At the HSE06 level, interstitial H in amorphous In-Si oxide (In:Si = 14:1) (remark: a learned potential made the glass; not checked against measurements; the RPA puts such levels lower in energy) shows a standard deviation σ over samples of the transition energy level ε(+1/-1), based on the energetically preferred site of each charge state, with q = -1 limited to hydride geometries of 0.16 eV. According to HSE06, O vacancy in amorphous Ga–Zn–O with a cation ratio Ga:Zn of 5:1 (remark: a learned potential made the glass; not checked against measurements; the RPA puts such levels lower in energy) has a σ over samples of E(+2/0), each charge state at its most stable site of 0.12 eV. According to DD-PBE0, amorphous tin zinc oxide (Sn:Zn = 1:1 in atomic ratio) with interstitial hydrogen (remark: a learned potential made the glass; not checked against measurements; some of its traps are shallow in r2SCAN, and may ionise in a larger cell) has a σ over samples of E(+1/-1), each charge state at its most stable site of 0.23 eV.